Computed values

monoclinic GaSc₂Y₃N₆ (#8), P at the N position (next to 2 Ga, 3 Sc and 1 Y), site fraction 1/18; r2SCAN; substitution energy 0.50 eV
hexagonal Zr₂Hf₃Ge₃ (#193), As at the Ge position, site fraction 1/12; r2SCAN+SOC (remark: doubtful: it includes the strain energy of another functional's geometry); substitution energy -0.51 eV